| compound | case | functional | remark | result |
|---|---|---|---|---|
| substrate-free Hf0.5Zr0.5O2 film with a thickness of 6 cation layers, cut parallel to the (001) plane of the polar Pca21 crystal | polar axis c, Hf and Zr in alternate planes, 1×2 cell, with 2 × (OH⁻ added on the positive face and H⁺ added on the negative face), doped with 1 La for Hf and 1 interstitial H per 53 Å² cell, dopants in the outermost cation layer at the polarization's positive face | one-shot HSE06 on r2SCAN+rVV10 orbitals and geometries | not checked against measurements | solution energy with chemical potentials set by H2O, hexagonal La2O3 and monoclinic HfO2 -1.762 eV per La |
| slab model of the tetragonal HfO2 (101) surface (P42/nmc, free-standing, 6 cation layers) | indexed on a 3.6 × 3.6 × 5.2 Å cell, bare, doped with 1 La for Hf and 1 F for O per 45 Å² cell, dopants in the outermost cation layer | one-shot HSE06 on r2SCAN+rVV10 orbitals and geometries | not checked against measurements; the doped film is only metastable | solution energy (taking up hexagonal La2O3 and HF and giving off monoclinic HfO2 and H2O) -2.865 eV per La |